Calculated properties

GGA-PBE predicts that the (010) facet of CuGaAsCl (space group Cc, #9) (thickness t = 7.9 Å) has a mean nearest-neighbour distance of 2.311 Å, a slab thickness between the outermost nuclei of 6.798 Å and a minimum interatomic distance of 2.213 Å. rev-vdW-DF2 gives a sheet of PbSi3C3Sn (space group P3m1) (1 layer) a mean nearest-neighbour distance of 2.062 Å, a thickness between the outermost atoms of 10.68 Å and a unit cell dimension a of 3.139 Å. GGA-PBE predicts that the (110) surface of CoNi4Al5 (space group P4/m) (4.6 Å film) has a mean nearest-neighbour distance of 2.409 Å, a slab thickness between the outermost nuclei of 3.433 Å and a minimum interatomic distance of 2.384 Å. GGA-PBE predicts that the (110) facet of Co2Cu (space group I4/mmm, #139) (thickness t = 7.2 Å) has a mean nearest-neighbour distance of 2.410 Å, a slab thickness between the outermost nuclei of 5.423 Å and a minimum interatomic distance of 2.348 Å.